Simulation summary

At the r²SCAN with HSE06 band edges level, Si<sub>V</sub> in maricite-type AgMgVO<sub>4</sub> (remark: further charges may be stable) shows a S (Huang–Rhys, lower bound) for e⁻ capture at q = 0 of 11.3.

At the r²SCAN with HSE06 band edges level, Ba<sub>Rb</sub> in Rb<sub>2</sub>Na<sub>3</sub>ReO<sub>6</sub> (space group C2/m, no. 12) (remark: further charges may be stable) shows a HR factor S, lower limit (h⁺ capture, charge state 0) of 11.5.